First-principles data

Ni3(O2)4 (R-3) / r2SCAN+U (remark: metallic, and in good metals electrons carry most of the heat) / bulk over shear modulus: 1.65 / longitudinal sound speed: 6.76 km/s / transverse sound speed: 3.92 km/s / mean sound speed: 4.35 km/s / Debye temperature: 614 K / minimum lattice thermal conductivity: 1.8 W/(m K)
CaLaSbTe (R3m) / HSE06 / computed band gap: 0.81 eV
Ti6CBr12 (P-1, #2) / r2SCAN+U+rVV10 / electron mass (at 6° from a): 17 m_e
Nb3TiO2Cl7 (C2/c, #15) / r2SCAN+U / electron density of states mass: 3.1 m_e / effective density of conduction states at 300 K: 1.4e+20 per cm³ / distance to the next conduction band of its spin: 0.00 eV / distance to the conduction bottom of the other spin: 0.12 eV / hole mass: 4.1 m_e / hole density of states mass: 2.8 m_e
Pd9NbY2 (P4/mmm, #123) / r2SCAN / interband ε2 (0.5 eV): 3.2 / interband ε2 (0.75 eV): 9.3 / interband ε2 (1 eV): 17 / interband ε2 (1.25 eV): 20 / interband ε2 (1.5 eV): 31 / interband ε2 (2 eV): 32
IrRh2Fe2Y2B4 (Fmmm, #69) / r2SCAN / nearest neighbours (Fe–B): 1.98 Å / nearest neighbours (Ir–B): 2.18 Å / nearest neighbours (Rh–B): 2.21 Å / nearest neighbours (Y–B): 2.81 Å
TiLaCaO4 (Aem2, #39) / HSE06 / computed least direct gap: 1.93 eV
NbRuSr2O6 (I4/m, #87) / r2SCAN / interband ε2 (3 eV): 6.2 / interband ε2 (5 eV): 3.5
SnRh3Te5 (P2/m, #10) / r2SCAN / plasma frequency: 2.26 eV / rms Fermi velocity: 3.59 ×10⁵ m/s / resistivity times mean free path: 36.8 ×10⁻¹⁶ Ω m² / lowest plasma frequency: 1.31 eV / highest plasma frequency: 2.87 eV / resistivity times mean free path along best axis: 24.6 ×10⁻¹⁶ Ω m²
IrB2 (Pmmn, #59) / r2SCAN / elastic constant (C44): 59.0 GPa / elastic constant (C55): 73.5 GPa / elastic constant (C66): 144 GPa
FeCoBi2O6 (P4mm, #99) / r2SCAN+U / distance to the next valence band of its spin: 0.00 eV
Sn2InLa2 (P4/mbm, #127) / r2SCAN / field gradient Vzz (La): 8.17 ×10²¹ V/m² / field gradient's asymmetry (La): 0.55 / quadrupole coupling size (La): 40.7 MHz / highest NQR line (La): 8.44 MHz / field gradient Vzz (In): -7.08 ×10²¹ V/m² / field gradient's asymmetry (In): 0.00
FePd5Pt6 (Cmmm) / r2SCAN / resistivity times mean free path along worst axis: 9.77 ×10⁻¹⁶ Ω m² / spin polarisation of current: 24 %
Rh3Mg2Sc2 (R-3m, #166) / r2SCAN / bulk modulus: 100 GPa
SnGa3 (Fm-3m, #225) / r2SCAN / mean Bader charge (Ga): 0.00 e / mean Bader charge (Sn): 0.01 e
In6Ag6Ba (Immm, #71) / r2SCAN / absorption of a small sphere in water (400 to 700 nm): 14 μm²/μm³ / absorption of a small sphere in water (700 to 1350 nm): 2.9 μm²/μm³